We ran DD-PBE0 on HSE06 geometries on Au<sub>Si</sub>–Te<sub>Si</sub> in diamond cubic silicon (Fd-3m, No. 227) (charge +1, spin 1, about C3v symmetry, nucleus: Si with 4 Si at 2.32 to 2.36 Å, 3.69 Å from the atom with the most spin, mean of 3 alike) (remark: the ground state is unsure; the isotropic part lacks core polarization) and found that its ²⁹Si a<sub>iso</sub> is 2.52 MHz and its anisotropic ²⁹Si hyperfine constant b (A∥ = a + 2b) is -0.55 MHz.
When an Ag<sub>Si</sub> center in zinc-blende SiGe (F-43m, No. 216) (an ordered alloy, charge +1, spin 1, about Cs symmetry, nucleus: Si with 4 Ge at 2.40 Å, 10.05 Å from the atom with the most spin, mean of 2 alike) is calculated with PBEsol on HSE06 geometries (remark: the isotropic part lacks core polarization), the ²⁹Si a<sub>iso</sub> is -3.75 MHz and the anisotropic ²⁹Si hyperfine constant b (A∥ = a + 2b) is -1.17 MHz.
We ran PBEsol on HSE06 geometries on Al<sub>Si</sub>–Sn<sub>Si</sub> in low quartz (silica) (charge 0, spin 1/2, about C1 symmetry, nucleus: Si with 4 O at 1.59 to 1.62 Å, 3.34 Å from the atom with the most spin) (remark: HSE06, which gave the structure, may spread the hole too far; the isotropic part lacks core polarization) and found that its ²⁹Si a<sub>iso</sub> is 2.83 MHz and its anisotropic ²⁹Si hyperfine constant b (A∥ = a + 2b) is -0.33 MHz.
When an Au<sub>Si</sub> center in 3C-silicon carbide (F-43m, No. 216) (3C polytype, charge -1, spin 1, about C3v symmetry, nucleus: Si with 4 C at 1.82 to 1.90 Å, 3.06 Å from the atom with the most spin, mean of 3 alike) is calculated with DD-PBE0 on HSE06 geometries (remark: the ground state is unsure; the isotropic part lacks core polarization), the ²⁹Si a<sub>iso</sub> is -5.84 MHz and the anisotropic ²⁹Si hyperfine constant b (A∥ = a + 2b) is -0.49 MHz.
We ran DD-PBE0 on HSE06 geometries on Si<sub>N</sub>–Ti<sub>Si</sub> in beta-silicon nitride (charge +3, spin 1, on the N site with 3 Si at a mean 1.74 Å, about Cs symmetry, nucleus: Si with 4 N at 1.70 to 1.76 Å, 2.8 Å from the atom with the most spin) (remark: the isotropic part lacks core polarization) and found that its ²⁹Si a<sub>iso</sub> is -1.39 MHz and its anisotropic ²⁹Si hyperfine constant b (A∥ = a + 2b) is -0.56 MHz.